| Crystal | Space group | Case | expt. | Functional | Remark | Result |
|---|---|---|---|---|---|---|
| In$_2$PbF$_4$ | - | point defect $\mathrm{V_{Pb}}$[0] in a sheet, 28 atoms per supercell | - | r2SCAN+rVV10 | doubtful | EA 4.69 eV |
| Co$_2$B | No. 140 | - | density 8100 kg/m³, a = 5.015, c = 4.22 Å (tetragonal) | r2SCAN | - | mass per unit volume 8.285 g cm⁻³; mean nearest-neighbor separation 2.117 Å; cell parameter a 4.921 Å; cell length c 4.260 Å; average distance from Co to its 15 nearest neighbors 2.453 Å |
| In$_8$As$_7$Sb | No. 146 | point defect $\mathrm{As_{In}}$[0] (site 2 of 4), 32-atom simulation cell, with respect to the elemental phases | - | PET-OMAD-S+D3(BJ) (machine-learned potential) | - | formation energy E$_f$ 0.73 eV |
| Sc$_4$CoNi$_3$(110) surface | No. 123 | 8.8 Å thin film | - | r2SCAN | doubtful | surface energy γ 1.58 J m-2 |
| LaPtPdIn | No. 187 | - | - | r2SCAN+SOC | doubtful: it includes the strain energy of another functional's geometry | ΔH$_f$ -0.94 eV per atom |
| 4H-SnS$_2$ | - | point defect $\mathrm{Bi_{S}}$ (site 2 of 2), 1 out of 16 | - | HSE06+D3(BJ) | - | energy of substitution 2.52 eV |
| Hf4Ta2Al3C3 | C2/c | neutral Al vacancy (site 1 of 2), 24-atom cell, from the pure elements | - | PBEsol | - | formation energy E$_f$ 3.15 eV |
| Ca2GeP2 | Cmc21 | - | - | r2SCAN | - | hole conductivity effective mass (directional harmonic mean) 0.267 m_e |
| Ti6C3O2 | C2/m | - | - | r2SCAN | - | ΔH$_f$ -1.73 eV per atom |
| CoPt$_6$Ni$_5$ | No. 65 | - | - | PBEsol | - | calculated electronic band gap 0.00 eV |
| AlB2-type ZrB$_2$ | No. 191 | point defect $\mathrm{Ir_{Zr}}$, 1 out of 8 | - | HSE03 | - | density of states within about 0.4 eV of the Fermi energy 0.200 states/eV per atom |
| V5Mn6Ge | Cmmm | - | - | r2SCAN | doubtful | cell parameter a 4.238 Å; cell parameter along the b axis 12.72 Å; cell length c 6.006 Å; mass per unit volume 6.737 g cm⁻³; mean nearest-neighbor separation 2.581 Å; shortest interatomic distance d$_{min}$ 2.573 Å |
| LaNiGe$_2$(001) surface | No. 62 | 10.5 Å thin film | - | r2SCAN | - | mean nearest-neighbor separation 2.527 Å; slab thickness between the outermost nuclei 8.936 Å; shortest interatomic distance d$_{min}$ 2.253 Å |
| MnRhAs | P63mc | (11-20) surface, 8.1 Å film | - | PBEsol | - | electron work function 4.67 eV |
| La$_2$WN$_4$(001) surface | No. 70 | 6.6 Å thin film | - | HSE06 | - | calculated electronic band gap 2.18 eV |
| Sn$_2$GeSi$_2$(100) surface | No. 12 | H-capped slab of thickness 10.4 Å | - | HSEsol | - | calculated E$_g$ (direct) 0.618 eV |